DFT results

* monoclinic K4NiPdAs4 [C2/m]: r²SCAN mean atomic volume 27.3 Å³ per atom
* monoclinic ScYSi2O7 [C2]: MS2 mean atomic volume 12.2 Å³ per atom
* CoSnO3 [R32]: PBEsol mean atomic volume 11.2 Å³ per atom
* Na3Ba3BiP2 [P-6]: SevenNet-l3i5 (machine-learned potential) mean atomic volume 32.2 Å³ per atom